First-principles data

Compound	Symmetry	Case	Method	Result
AlIn2PAs2	Cm	[010] axis strained by +1.6%, remaining dimensions unchanged	vdW-DF	reciprocal of the direction-averaged inverse hole effective mass 0.165 mₑ
Zn2CdMgO4	Pm	+4.5% shear deformation between [100] and [010]	DFT-PBEsol	reciprocal of the direction-averaged inverse hole effective mass 0.500 mₑ; elastic strain energy 2.422 meV atom⁻¹; τ_shear 1.314 GPa
HZO	R-3m	under 1.5 GPa pressure	AM05	reciprocal of the direction-averaged inverse hole effective mass 0.701 mₑ
CdZnSSe	Pm	[010] axis strained by +2%, remaining dimensions unchanged	DFT-r2SCAN	reciprocal of the direction-averaged inverse hole effective mass 0.317 mₑ; elastic strain energy 2.669 meV atom⁻¹; uniaxial stress (+ tensile, − compressive) 1.964 GPa